Calculations on S replacing O (site 2 of 4) in Ba₂MnO₃ (C2/c, monoclinic) (1/12 substitution) with r2SCAN (remark: not the ground state) yield a total magnetization of the cell of 20 μB and a maximum local spin moment of 4.053 μB.